Computed values

When AlBe6CuLi in R3m is calculated with r2SCAN, the E_form is -0.07 eV per atom. When Bi3SrBa6F8 in P4/mmm is calculated with PBEsol, the E_form is -2.90 eV per atom.